Calculated properties

CZTS (space group I-42m), zinc-site rhodium (Rh_Zn), 1 in 4 by TM (remark: doubtful) => net spin moment of the cell 0.111 μB, largest spin moment on one atom 0.057 μB
NbTiGe (space group P4/nmm), (101)-oriented surface, 9.7 Å film by PBEsol => work function 3.33 eV
IrAgCuBr6 (space group R3) by r2SCAN+D3(BJ) => density of states within about 0.4 eV of the Fermi level 0.625 states/eV per atom, spin polarisation near the Fermi level -40.41 %, largest spin moment on one atom 0.387 μB, energy of mixing from Ag2IrBr6 and Cu2IrBr6 in the R-3 structure -0.100 meV/atom
AlCo6Ta (space group P-6m2), neutral tantalum on the cobalt site (Ta_Co) (site 2 of 2), 24-atom cell, from the pure elements by r2SCAN => formation energy 0.48 eV
AgSbSe3 (space group C2/m) by r2SCAN => volume 27.5 Å³ per atom
Al6InSb7 (space group R3m), indium-site gallium (Ga_In), 1 in 4 by SG4 => substitution energy -0.24 eV
BaYAg2 (space group P4/mmm), (110) surface, 8.0 Å film by r2SCAN => density of states within about 0.2 eV of the Fermi level 1.006 states/eV per atom
YPd2ZnGa2 (space group P-3m1) by mBEEF => calculated band gap 0.00 eV